formula; space group; case; method; remark; result; lab value
Al2GaPSb2; Cm; -; PBEsol; -; "harmonic average of the effective mass of holes over crystal directions 0.173 m0; G_VRH 34.27 GPa; Young's modulus (Voigt–Reuss–Hill average) 86.83 GPa; Poisson's ratio from the Hill-averaged bulk and shear moduli 0.267; empirical Vickers hardness estimate 5.175 GPa"; -
BeH2; P3121; -; LDA; -; harmonic average of the effective mass of holes over crystal directions 5.239 m0; -
zinc blende ZnS; F-43m; -; optB88-vdW; -; harmonic average of the effective mass of holes over crystal directions 0.358 m0; hole mass 0.59 m_e (zincblende, 300 K)
rock salt NaCl; -; -; rSCAN; -; harmonic average of the effective mass of holes over crystal directions 1.349 m0; -
wurtzite GeC; P63mc; -; PBEsol; -; harmonic average of the effective mass of holes over crystal directions 0.463 m0; -
ordered Mg0.5Zn0.5O; P4/mmm; +1.2% isotropic strain within the (001) plane; PW91; -; "harmonic average of the effective mass of holes over crystal directions 0.771 m0; strain energy 1.983 meV per atom; mean in-plane stress σ∥ (positive = tensile) 2.834 GPa"; -
ordered NaI0.75Cl0.25; Pm-3m; -; mBJ; -; harmonic average of the effective mass of holes over crystal directions 1.191 m0; -
B2AlP2Sb; P3m1; -; LDA; doubtful: the gap is so narrow that the bands may be inverted; harmonic average of the effective mass of holes over crystal directions 0.287 m0; -
AgCs2SbCl6 double perovskite; -; pressure: 6 GPa; PBE; -; harmonic average of the effective mass of holes over crystal directions 0.311 m0; -
ordered Cd0.5Zn0.5S; P-4m2; -; PBEsol; -; "harmonic average of the effective mass of holes over crystal directions 0.316 m0; G_VRH 24.27 GPa; Young's modulus (Voigt–Reuss–Hill average) 65.24 GPa; C11 108.5 GPa; C12 37.94 GPa"; -
half-Heusler TiRhSb; F-43m; -; r2SCAN; -; harmonic average of the effective mass of holes over crystal directions 0.644 m0; -
ordered Mg0.5Zn0.5Se; P3m1; -1% isotropic strain within the (0001) plane; PBEsol+D3; -; "harmonic average of the effective mass of holes over crystal directions 0.368 m0; strain energy 1.090 meV per atom; mean in-plane stress σ∥ (positive = tensile) -0.947 GPa"; -
TaKO3; Pm-3m; -2.4% isotropic strain within the (001) plane; PBE; doubtful; harmonic average of the effective mass of holes over crystal directions 1.422 m0; -
ScNaSe2; R-3m; -; PBEsol; -; "harmonic average of the effective mass of holes over crystal directions 0.354 m0; G_VRH 29.67 GPa; Young's modulus (Voigt–Reuss–Hill average) 73.46 GPa; C11 99.84 GPa; C12 26.77 GPa"; -
antifluorite K2Te; -; -1% isotropic strain within the (001) plane; r2SCAN; doubtful; harmonic average of the effective mass of holes over crystal directions 2.587 m0; -
half-Heusler SnNiTi; F-43m; -; PBEsol; -; harmonic average of the effective mass of holes over crystal directions 0.915 m0; -
AgLi3Cl4; Pm-3m; -; r²SCAN+D3(BJ); -; "harmonic average of the effective mass of holes over crystal directions 0.574 m0; mixing energy relative to AgCl and LiCl in the Fm-3m structure 42.31 meV per atom"; -
rutile SnO2; -; -2.4% isotropic strain within the (001) plane; r2SCAN; -; "harmonic average of the effective mass of holes over crystal directions 1.365 m0; strain energy 15.47 meV per atom; mean in-plane stress σ∥ (positive = tensile) -8.461 GPa"; -
B1 LiCl; -; +1.2% isotropic strain within the (001) plane; LDA; doubtful; harmonic average of the effective mass of holes over crystal directions 1.097 m0; -
wurtzite BN; -; +0.8% isotropic strain within the (11-20) plane; PBEsol; -; "harmonic average of the effective mass of holes over crystal directions 0.688 m0; G_VRH 379.2 GPa; Young's modulus (Voigt–Reuss–Hill average) 845.0 GPa; strain energy 2.353 meV per atom; mean in-plane stress σ∥ (positive = tensile) 8.062 GPa"; "unstrained BN (cubic, F-43m): shear modulus 405 GPa (polycrystal, 298 K, binderless sintered, grain size 2-12 um); unstrained BN (phase not stated): Young's modulus 85.91 GPa (ceramic, 296 K, hot-pressed, parallel orientation)"
cubic perovskite CdCsF3; -; +2% biaxial strain in (001), no Poisson relaxation; LDA; doubtful; harmonic average of the effective mass of holes over crystal directions 0.978 m0; -
KAs4O6Br; P6/mmm; lattice fixed to that of KAs4O6Cl; r2SCAN; -; harmonic average of the effective mass of holes over crystal directions 1.053 m0; -
TiNiSi; F-43m; -; PBEsol; -; "harmonic average of the effective mass of holes over crystal directions 1.149 m0; G_VRH 100.1 GPa; Young's modulus (Voigt–Reuss–Hill average) 251.2 GPa; C11 288.4 GPa; C12 111.5 GPa"; -
CoTiAs; F-43m; lattice fixed to that of TiCoSb; WC; -; "harmonic average of the effective mass of holes over crystal directions 0.670 m0; largest local magnetic moment (spin contribution) 0.000 μ_B"; -
CsK3I4; Pm-3m; -; PBEsol; -; "harmonic average of the effective mass of holes over crystal directions 0.958 m0; G_VRH 5.40 GPa; Young's modulus (Voigt–Reuss–Hill average) 13.99 GPa; highest Γ-point phonon frequency of the simulation cell 97.20 cm⁻¹; mixing energy relative to KI and CsI in the Fm-3m structure 23.30 meV per atom; Poisson's ratio from the Hill-averaged bulk and shear moduli 0.295"; -
AlGa2N3; I-4m2; -; PBEsol+D3; -; harmonic average of the effective mass of holes over crystal directions 0.459 m0; -
Cu2BaSe2; I4/mmm; -1% isotropic strain within the (001) plane; PBE; doubtful; harmonic average of the effective mass of holes over crystal directions 0.258 m0; -
hexagonal Li3P; P63/mmc; +1% biaxial strain in the (11-20) plane; r2SCAN; -; "harmonic average of the effective mass of holes over crystal directions 0.655 m0; strain energy 0.886 meV per atom; mean in-plane stress σ∥ (positive = tensile) 0.987 GPa"; -
3C-SiC; -; -1.2% isotropic strain within the (001) plane; PBEsol+D3(BJ); doubtful; harmonic average of the effective mass of holes over crystal directions 0.505 m0; unstrained SiC (3C, F-43m): hole mass 0.45 m_e
rock salt BaTe; Fm-3m; uniaxial strain ∥ [110]: +0.75%; PBE+D3(BJ); -; "harmonic average of the effective mass of holes over crystal directions 0.387 m0; strain energy 0.233 meV per atom; σ (uniaxial, tension positive) 0.254 GPa"; -
ZnSiN2; R-3m; -; PBEsol; -; "harmonic average of the effective mass of holes over crystal directions 0.666 m0; G_VRH 126.9 GPa; Young's modulus (Voigt–Reuss–Hill average) 326.0 GPa; C11 547.8 GPa; C12 133.6 GPa"; -
MgGeO3 ilmenite; -; pressure: 4 GPa; LDA; -; harmonic average of the effective mass of holes over crystal directions 1.925 m0; -